1. monoclinic HfO2 (P21/c), Nb on Hf's site next to S on O's site, charge -1, spin 1, on the O site with 3 Hf at a mean 2.08 Å, about C1 symmetry, nucleus: Hf with 6 O at 2.04 to 2.34 Å and 1 S at 2.37 Å, 4.41 Å from the atom with the most spin: r2SCAN on HSE06 geometries (remark: hardly checked against measurements for such a metal; the isotropic part lacks core polarization) isotropic ¹⁷⁷Hf hyperfine coupling a 9.54 MHz, axial ¹⁷⁷Hf hyperfine coupling b (A∥ = a + 2b) 0.65 MHz
2. ordered Hf0.5Zr0.5O2 (Pc), Al substitutional on Hf adjacent to an Y substitutional on Hf, polar orthorhombic phase, Hf and Zr in alternate (001) planes, charge -1, spin 1/2, about C1 symmetry, nucleus: Hf with 7 O at 2.06 to 2.22 Å, 3.63 Å from the atom with the most spin: r2SCAN on HSE06 geometries (remark: this charge is never the stable one; the isotropic part lacks core polarization) isotropic ¹⁷⁷Hf hyperfine coupling a -9.95 MHz, axial ¹⁷⁷Hf hyperfine coupling b (A∥ = a + 2b) 0.25 MHz
3. hafnium orthosilicate (HfSiO4) (I41/amd), Ti substitutional on Hf adjacent to a vacancy on the Si sublattice, charge -3, spin 1/2, about Cs symmetry, nucleus: Hf with 8 O at 2.05 to 2.27 Å, 2.05 Å from the atom with the most spin: PBEsol on HSE06 geometries (remark: the isotropic part lacks core polarization) isotropic ¹⁷⁷Hf hyperfine coupling a -7.11 MHz, axial ¹⁷⁷Hf hyperfine coupling b (A∥ = a + 2b) 2.72 MHz
4. theta-aluminium oxide, Hf substitutional on Al adjacent to a N substitutional on O, charge -1, spin 1/2, on the Al site with 6 O at a mean 1.93 Å and the O site with 4 Al at a mean 1.93 Å, about Cs symmetry, nucleus: Hf with 1 N at 2.02 Å and 5 O at 2.04 to 2.29 Å, part of the defect and with the most spin: DD-PBE0 on HSE06 geometries (remark: hardly checked against measurements for such a metal; the orbital term is left out, and may be large; the isotropic part lacks core polarization) isotropic ¹⁷⁷Hf hyperfine coupling a 204 MHz, axial ¹⁷⁷Hf hyperfine coupling b (A∥ = a + 2b) 9.65 MHz